Simulation summary

| Formula | Symmetry | System | Functional | Remark | Result | observed |
|---|---|---|---|---|---|---|
| (001)-oriented FeCr4 surface | C2/m, #12 | 9.5 Å film | DFT-PBEsol | - | mean distance to the nearest neighbour 2.275 Å; distance between the film's outermost nuclei 8.589 Å; shortest distance between two atoms 2.125 Å | - |
| SrB4O7 | Pmn21 | N substituting for O (site 3 of 4), 1 in 28 | r²SCAN+D3(BJ)-ATM | doubtful: it includes the strain energy of another functional's geometry | substitution energy 5.16 eV | - |
| Mo2WSSe5 | Cm, #8 | - | r²SCAN+D3(BJ) | - | computed smallest direct gap 1.532 eV | - |
| Sn2InPd2RhY3 | Cm, #8 | point defect Pd(Y) (q = 0) (site 1 of 2), 27-atom cell | DFT-PBEsol | - | density of states within about 0.4 eV of the Fermi level 0.559 states/eV per atom | - |
| (100)-oriented ZnHg2Te3 surface | I-4m2, #119 | 11.2 Å film | DFT-PBEsol | - | computed band gap 0.64 eV | - |
| Ba4SiCl4 | C2/m, #12 | point defect Cs(Ba) (next to 4 Cl and 2 Si), 1 in 12 | PBEsol+D3 | doubtful: it includes the strain energy of another functional's geometry | substitution energy 0.94 eV | - |
| Rh5Sc6Ge | Immm, #71 | point defect V(Rh) (q = 0) (site 1 of 3), 24-atom cell, from the pure elements | r²SCAN-L | doubtful: it includes the strain energy of another functional's geometry | defect formation energy 1.78 eV | - |
| ZnCrSF5 | P1, #1 | point defect Ga(Zn) (4-fold site), 1 in 4 | PBEsol+DMFT | - | largest lasting moment of a d shell in the paramagnet 2.937 μB; largest instantaneous moment of a d shell 3.015 μB | - |
| (100)-oriented VLiF4 surface | Cmmm, #65 | 9.6 Å film | DFT (LDA) | - | density of states within about 0.2 eV of the Fermi level 0.669 states/eV per atom; spin polarisation near the Fermi level 100 %; largest spin moment on one atom 1.542 μB | - |
| (110)-oriented Zn2AuPt3 surface | P4/mmm, #123 | 8.0 Å film | DFT-r2SCAN | - | mean distance to the nearest neighbour 2.628 Å; distance between the film's outermost nuclei 6.250 Å; shortest distance between two atoms 2.547 Å | - |
| Hf3C2 | R-3m | (11-20) surface, 9.8 Å film | DFT-r2SCAN | - | density of states within about 0.2 eV of the Fermi level 0.599 states/eV per atom | - |
| Pd5S2 | P-1, #2 | - | DFT (LDA) | - | density of states within about 0.4 eV of the Fermi level 0.618 states/eV per atom | - |
| SrAlSiH | P3m1 | (11-20) surface, 4.2 Å film | evGW0@r²SCAN | - | computed smallest direct gap 2.648 eV | - |
| Hf2TiS6 | P-31m, #162 | free-standing 2D crystal, 1 layer | rev-vdW-DF2 | - | ionization potential 6.33 eV | - |
| WCs2Br6 | Fm-3m, #225 | - | DFT-PBEsol | - | energy of formation -1.22 eV per atom | formation enthalpy -1132 kJ/mol (single crystal, 298 K) |
| (100)-oriented In3Mg8 surface | C2/m, #12 | 9.6 Å film | TM | doubtful | density of states within about 0.2 eV of the Fermi level 0.556 states/eV per atom | - |